At the WC level, Sc$_{2}$CrAuC (Cmmm) (↑↑↓ spin order) (remark: doubtful: it includes the strain energy of another functional's geometry) shows an energy relative to the parallel start of 16.10 meV per Cr atom.